First-principles data

Al3Sc2In2N7 [I4/mmm], +0.75% biaxial strain in the (001) plane | r²SCAN | lattice strain perpendicular to the (001) planes -0.589 %
Ag2AlGaSe4 [I-4], -0.8% biaxial strain in the (001) plane | r²SCAN | lattice strain perpendicular to the (001) planes 1.170 %
Fe8Ag [I4/mmm], -2.4% biaxial strain in the (001) plane | GGA-PBEsol | lattice strain perpendicular to the (001) planes 3.804 %
Ba2WCuO6 [I4/mmm], +2% biaxial strain in the (001) plane | r²SCAN | lattice strain perpendicular to the (001) planes -2.669 %